Computed values

crystal & space group & case & method & remark & result \\
\hline
SnAgAu₄ & C2/m & (010) face, 13.2 Å film & r²SCAN+SOC & - & vacuum work function 4.83 eV \\
Nb₃Ta₄C₇ & R3̄m & - & rMS-RPBEl & - & N(E) within ~0.4 eV of E_F 0.331 states/eV per atom \\
MgIn2SeSTe2 & P1 & - & DFT-r2SCAN & - & cell volume per atom 31.8 Å3/atom \\
Ti₂LaSrO₆ & I4̄2m & - & HSEsol & - & N(E) within ~0.4 eV of E_F 0.239 states/eV per atom \\
BaCuBSe3 & C2/m & - & DFT-PBEsol & - & lattice constant a 11.62 Å; length of lattice vector b 6.842 Å; lattice parameter c 7.984 Å; density 5.303 g/cm^3; mean distance to the closest neighbouring atom 2.228 Å; lattice angle β of the conventional cell 117.7 deg \\
Co₄TiGe₆ & I4̄2m & (001) face, 12.7 Å film & HISS & - & vacuum work function 5.09 eV \\
VMo₃S₄Te₄ & Imm2 & neutral tellurium monovacancy (next to 1 Mo and 2 V), 24-atom cell & r²SCAN+rVV10 & - & N(E) within ~0.4 eV of E_F 0.286 states/eV per atom; spin polarization near E_F 8.72 %; net spin magnetic moment per cell 1.771 μB; maximum local spin moment 0.704 μB \\
Y₃CBi & P4/mbm & - & DFT (LDA) & - & N(E) within ~0.2 eV of E_F 0.670 states/eV per atom \\
VNbCaO₆ & Cm & - & DFT-r2SCAN & - & density 3.975 g/cm^3; mean distance to the closest neighbouring atom 1.854 Å; lattice constant a 9.643 Å; length of lattice vector b 3.710 Å; lattice parameter c 7.182 Å; lattice angle β of the conventional cell 114.5 deg \\
Mo₃CsS₃ & P6₃/m & (0001) face, 4.4 Å film & DFT (LDA) & doubtful: it includes the strain energy of another functional's geometry & specific surface energy 1.06 J/m² \\
ordered K₂.₅Li₀.₅As & R3̄m & - & HSE03 & - & calculated electronic band gap 0.87 eV \\
V₂PbSrBaO₈ & R3m & - & DFT-r2SCAN & - & cell volume per atom 15.1 Å3/atom \\
CoPS & Pmn2₁ & - & PET-OMat-S (machine-learned potential) & - & cell volume per atom 13.6 Å3/atom \\
ZnNi₄Sc₅ & P4/mmm & (110) face, 6.7 Å film & DFT-r2SCAN & - & specific surface energy 1.45 J/m² \\
Sn₃Ta₂Se₁₀ & P1̄ & neutral selenium antisite on the tin site (site 2 of 2), 30-atom cell & HISS & - & N(E) within ~0.4 eV of E_F 0.160 states/eV per atom \\
Pt₂LaMg₂ & I4/mmm & gold atom occupying a platinum lattice site, 1 in 10 & DFT-r2SCAN & - & N(E) within ~0.4 eV of E_F 0.461 states/eV per atom \\
2H-WS₂ & - & - & rev-vdW-DF2 & doubtful & electron effective mass 0.52 m_e \\
AgCaSb & Pnma & (010) face, 4.6 Å film & DFT-r2SCAN & doubtful: it includes the strain energy of another functional's geometry & specific surface energy 0.77 J/m² \\
Al₄Cu₂NiRh & Amm2 & neutral rhodium monovacancy, 32-atom cell, from the pure elements & DFT-HSE06 & doubtful: it includes the strain energy of another functional's geometry & defect formation energy 2.41 eV \\
ZrAg₂RbCsTe₄ & P2 & phosphorus atom occupying a tellurium lattice site (site 1 of 2), 1 in 16 & DFT-HSE06 & - & substitution energy E_sub 1.92 eV \\
Bi₂Pd₄InSb & Imm2 & - & N12 & - & E_form -0.37 eV per atom \\
AlInMg₃O₆ & R3m & neutral oxygen monovacancy (site 6 of 6), 33-atom cell, from the pure elements & DFT-HSE06 & doubtful: it includes the strain energy of another functional's geometry & defect formation energy 4.94 eV \\
Pt₃FeY₂Ge₄ & P4̄m2 & iridium atom occupying a platinum lattice site (4-fold site), 1 in 12 & r²SCAN+SOC & - & substitution energy E_sub 0.20 eV \\
Ta₂Hf₂MoZr₃C₄N₄ & C2/m & - & optPBE-vdW & doubtful: it includes the strain energy of another functional's geometry & alloy formation enthalpy from the C2/m parent compounds Zr₂HfTaC₂N₂ and Mo₂HfTaC₂N₂ -25.60 meV atom⁻¹ \\